Computed values

α-SnO (space group No. 129), interstitial H atom complexed with N incorporated on the O sublattice (H<sub>i</sub>–N<sub>O</sub>), charge state 0, C1 symmetry, close to Cs by r2SCAN meta-GGA => N–H bond length at the defect 1.024 Å, total spin magnetic moment 0 Bohr magnetons